First-principles data

- Mg4Sc4ZnCu (Cmmm): r²SCAN average distance from Zn to its 8 nearest neighbors 2.831 angstrom